[r2SCAN+rVV10] ZnF2(110) slab, top Zn atom (originally bonded to 5 F) carrying 1 PMe3, lateral cell area of 1.65 nm²: net Bader charge on the Zn atom = 1.33 e, total Bader charge of the ligands = 0.35 e, Zn atom outward displacement = 0.27 Å, d_min(Zn–surface) = 2.08 Å, Nb(Zn–surface), remaining = 5
[r2SCAN+rVV10] fluorinated wurtzite ZnO(10-10), with 11.9 F per nm², top Zn atom (originally bonded to 4 F and 1 O) carrying 1 NH3, 1.34 nm² cell (remark: the surface is metastable, as it has a lower form): net Bader charge on the Zn atom = 1.43 e, total Bader charge of the ligands = 0.14 e, Zn atom outward displacement = 0.23 Å, d_min(Zn–surface) = 1.98 Å, Nb(Zn–surface), remaining = 4
[r2SCAN+rVV10] H-covered GaN(0001) surface with (2×2) periodicity and N adatoms, neutral Zn atom on Ga's site, 1.05 nm² slab cell (remark: the polar slab has an unscreened field): Bader charge of the Zn atom (in the top atomic layer (a covered site)) = 1.06 e, Bader charge of the Zn atom (in the third atomic layer) = 1.11 e, Bader charge of the Zn atom (in the fifth atomic layer) = 1.13 e
[r2SCAN+rVV10] δ-ZnCl2 (100) slab, top Zn atom (originally bonded to 4 Cl) carrying 2 PMe3, lateral cell area of 1.82 nm² (remark: a state may be metastable): net Bader charge on the Zn atom = 0.96 e, total Bader charge of the ligands = 0.57 e, Zn atom outward displacement = 1.43 Å, d_min(Zn–surface) = 2.34 Å, Nb(Zn–surface), remaining = 3